Simulation summary

Task: estimate the r2SCAN result for substitutional C on the B site in Mn2B in I4/mcm, No. 140 (sublattice concentration 1/8).
Answer: density of states within about 0.4 eV of the Fermi level 0.980 states/eV per atom

Task: estimate the PBEsol result for Ba2Pd6BSb in C2/m, No. 12.
Answer: density of states within about 0.4 eV of the Fermi level 0.505 states/eV per atom

Q: What does r2SCAN give for a neutral Zn vacancy in Ba2Ag3ZnAl4 in P-4m2 (40-atom cell)?
A: The density of states within about 0.4 eV of the Fermi level is 0.587 states/eV per atom.

Task: estimate the mBEEF result for substitutional Hf on the Zr site (site 3 of 3) in Zr3TaWC5 in R3m, No. 160 (sublattice concentration 1/12).
Answer: density of states within about 0.4 eV of the Fermi level 0.213 states/eV per atom

Q: What does HISS give for a neutral Co-on-Pd antisite defect in PdPtCo2Ge2 in P4mm, No. 99 (24-site supercell)?
A: The density of states within about 0.4 eV of the Fermi level is 0.231 states/eV per atom, the spin polarisation near the Fermi level is 11.78 %, the net spin moment of the cell is 13.55 μB and the largest spin moment on one atom is 2.208 μB.

Task: estimate the r2SCAN result for a neutral vacant Al site in Sc3RuGa2Al3 in P31m, No. 157 (27-site supercell).
Answer: density of states within about 0.4 eV of the Fermi level 0.559 states/eV per atom

Q: What does r2SCAN give for substitutional Mo on the Zr site (3-fold site) in Zr3C2Sn in P6_3/mmc, No. 194 (sublattice concentration 1/18)?
A: The density of states within about 0.4 eV of the Fermi level is 0.329 states/eV per atom.

Q: What does LDA give for Ti2C in Fd-3m, No. 227?
A: The density of states within about 0.4 eV of the Fermi level is 0.525 states/eV per atom.

Q: What does HSE06 give for a neutral Mg-on-Sc antisite in MgSc2Sn in P4/mmm (32-atom cell)?
A: The density of states within about 0.4 eV of the Fermi level is 0.703 states/eV per atom.

Task: estimate the LDA result for Y2Pt5Cu5 in Pmmm.
Answer: density of states within about 0.4 eV of the Fermi level 0.389 states/eV per atom

Q: What does HSE06 give for substitutional Al in Rh in Fm-3m, No. 225 (sublattice concentration 1/27)?
A: The density of states within about 0.4 eV of the Fermi level is 0.879 states/eV per atom.

Q: What does r2SCAN+rVV10 give for Hf2Zr3TiN6 in C2/m, No. 12?
A: The density of states within about 0.4 eV of the Fermi level is 0.362 states/eV per atom.

Q: What does HSE12 give for a neutral vacant Mg site (8-fold site) in Mg4Y5Ag in P4/mmm, No. 123 (40-site supercell)?
A: The density of states within about 0.4 eV of the Fermi level is 0.722 states/eV per atom.

Task: estimate the r2SCAN result for Ag substituting for Pd (site 4 of 4) in Zr2Pd9Zn in P4/mmm (1 in 36).
Answer: density of states within about 0.4 eV of the Fermi level 0.415 states/eV per atom

Task: estimate the r2SCAN result for Co2Pd3 in R-3m, No. 166.
Answer: density of states within about 0.4 eV of the Fermi level 1.009 states/eV per atom, spin polarisation near the Fermi level -55.29 % and largest spin moment on one atom 2.108 μB

Task: estimate the HSE06 result for substitutional Pt on the Al site in Heusler MnFe2Al (x_Pt = 25%) (remark: not the ground state).
Answer: density of states within about 0.4 eV of the Fermi level 0.383 states/eV per atom, spin polarisation near the Fermi level -31.07 %, net spin moment of the cell 40.39 μB and largest spin moment on one atom 4.128 μB

Q: What does HSE06 give for substitutional Sn on the Ge site in Ti4GeN3 in P6_3/mmc, No. 194 (x_Sn = 16.7%)?
A: The density of states within about 0.4 eV of the Fermi level is 0.362 states/eV per atom.

Task: estimate the r2SCAN result for a neutral C vacancy (site 2 of 4) in Ge2Si3C2 in Cm (42-atom cell).
Answer: density of states within about 0.4 eV of the Fermi level 0.135 states/eV per atom

Q: What does r2SCAN give for Ti11PdIr4 in Cc, No. 9 (long dopant–dopant distance)?
A: The density of states within about 0.4 eV of the Fermi level is 1.071 states/eV per atom.

Task: estimate the PBEsol result for substitutional W on the Pt site (site 2 of 2) in FePt3 in P4/mmm, No. 123 (sublattice concentration 1/24).
Answer: density of states within about 0.4 eV of the Fermi level 0.878 states/eV per atom, spin polarisation near the Fermi level 1.60 %, net spin moment of the cell 1.498 μB and largest spin moment on one atom 3.267 μB

Task: estimate the r2SCAN result for substitutional O on the N site (site 1 of 7) in Zr3Ti3NbN7 in Cm, No. 8 (sublattice concentration 1/21).
Answer: density of states within about 0.4 eV of the Fermi level 0.383 states/eV per atom

Q: What does HISS give for a neutral Pd-on-Sc antisite defect in Sc2Pd8Te in P4/mmm, No. 123 (33-site supercell)?
A: The density of states within about 0.4 eV of the Fermi level is 0.290 states/eV per atom.

Q: What does SG4 give for a neutral Ge-on-Ag antisite (10-fold site) in Ag5Ge2O6 in P-31m (39-atom cell)?
A: The density of states within about 0.4 eV of the Fermi level is 0.178 states/eV per atom.

Q: What does SOGGA give for a neutral vacant Mg site (site 3 of 3) in Mg5In4Ga in P4/mmm, No. 123 (40-site supercell)?
A: The density of states within about 0.4 eV of the Fermi level is 0.392 states/eV per atom.